Computed values

At the r²SCAN+rVV10 level, an iron dopant on a germanium site in alpha-germanium(II) selenide (site fraction 1/16) shows a lattice parameter along the a axis of 11.02 Å, a unit cell dimension b of 3.804 Å, a unit-cell parameter c of 4.542 Å, an avg. dopant–NN distance (3 neighbors) of 2.399 Å and a change in average atomic volume of 0.054 %.
At the HSE06 level, a thallium dopant on an aluminum site (site 2 of 3) in triclinic In2GaAl3As6 (P1, no. 1) (site fraction 1/12) (remark: doubtful: it includes the strain energy of another functional's geometry) shows a substitutional energy of 1.48 eV.